Simulation summary

## a-HfO2 with a surface OH coverage of 6.7 per nm², reaction O-H* + HfCp(NMe2)3 → O-Hf(C5H5)(NMe2)2* + HNMe2 (HfCp(NMe2)3 = (cyclopentadienyl)tris(dimethylamido)hafnium) at a full inhibitor layer of methanethiol (bound by MeSH + OH* → CH3S* + H2O; 3.3 per nm²), less one molecule per cell,, 1.19 nm² supercell, gas pressure 10 Pa
transition-state theory on HSE06-D3(BJ)//r2SCAN+rVV10 results
remark: not checked against measurements; one patch of a glass that a learned potential made; with estimated vibrations
Ea(from adsorbed state, 250 °C) in the Arrhenius rate law: 0.54 eV
log10 of the surface reaction rate constant relative to the adsorbed state, k in s⁻¹, T = 250 °C: 5.2
base-10 logarithm of the reactive sticking coefficient, 250 °C: -0.6